We ran harmonic transition-state theory on RPBE//rev-vdW-DF2 on Cp(ads) → cyclo[CCHCHCHCH](ads) + H(ads) on the Rh(111) surface and found that its base-10 logarithm of the forward reaction rate constant in s⁻¹ at 200 °C is 2.3, its base-10 logarithm of the forward reaction rate constant in s⁻¹ at 300 °C is 4.2, its base-10 logarithm of the forward reaction rate constant in s⁻¹ at 400 °C is 5.6 and its log10(k_rev/s⁻¹) at 300 °C, per site at unit coverages is 9.4.
When the reaction Mo(N(CH3)2)4* + O* → Mo(CH3NCH2)(N(CH3)2)3* + OH* on Mo(321) is calculated with harmonic transition-state theory on optB88-vdW//rev-vdW-DF2 (remark: the same calculation in rev-vdW-DF2 missed its lab check on barriers), the 200 °C forward rate constant per site at unit coverages, log10(k/s⁻¹) is 4.4, the 300 °C forward rate constant per site at unit coverages, log10(k/s⁻¹) is 6.1, the 400 °C forward rate constant per site at unit coverages, log10(k/s⁻¹) is 7.2 and the log10(k_rev/s⁻¹) at 300 °C, per site at unit coverages is 5.1.